DFT results

KVOF₄ (P2₁/c, #14) by DFT (r2SCAN) -> formation energy -3.06 eV/atom
BaMgAgAs₂ (I4̄m2, #119) by DFT (r2SCAN) -> formation energy -0.80 eV/atom
C8H18O12U (P-1) by r2SCAN+rVV10 -> formation energy -0.99 eV/atom
ZrAl₂Si (I4/mmm, #139) by DFT (r2SCAN) -> formation energy -0.47 eV/atom